DFT results

Compound  Symmetry  Method  Atomic volume [Å^3/atom]
BiAuOBr2  Cmme  r²SCAN+rVV10  23.5
Co2Fe3O6  C2/m  r²SCAN  10.1
Cs2BeTi3O8  P-4m2  r²SCAN  19.5
GdCdZn  P63/mmc  r²SCAN  22.5